Within HSE06, O interstitial near the amorphous Al2O3/amorphous In3GaZn2O8 interface (located 2.9 Å from interface 2 within a-Al2O3, at q = +2 bonded to 2 Al + 1 In, at q = -2 bonded to 2 Al + 1 Zn) (remark: one site in one model; the defect moves or rebonds away from this site; its depth differs with its charge; this method missed its lab check) is found to have a Hubbard U of the defect level, U_eff, with q = 0 as the middle charge state of 1.13 eV. O interstitial near the amorphous SiO2/amorphous InGaZnO4 interface (d = 1.8 Å from interface 1 into a-SiO2, bonding: 2 Si (q = +2), 2 Si (q = -2)) was studied in HSE06 (remark: one site in one model; includes a wider rearrangement of the stack; the defect moves or rebonds away from this site; not converged with the cell's size; an unsure charge correction; its depth differs with its charge; this method missed its lab check), where its Hubbard U of the defect level, U_eff, with q = +1 as the middle charge state equals -0.63 eV.